Formula; Space group; Method; Remark; Electron band mass [m0]
Bi4Te4SO; P2/m; rev-vdW-DF2; doubtful: the gap is so narrow that the bands may be inverted; 0.05
ZnCaGe2N4; I-4; DFT (PBEsol); -; 0.19
scheelite-type ScVO4; I41/a; DFT (PBEsol); doubtful; 3.37
Cs2N3Cl; P4/mbm; r2SCAN meta-GGA; -; 0.74